Simulation summary

trigonal Au4Ga3Bi3 (P3m1, trigonal), +1% biaxial strain in the (0001) plane, other dimensions held by r²SCAN → calculated E_g 0.00 eV
rhombohedral TiVN2 (R-3m, rhombohedral), -0.75% biaxial strain in the (0001) plane by r²SCAN → strain component in the direction normal to (0001) 0.601 %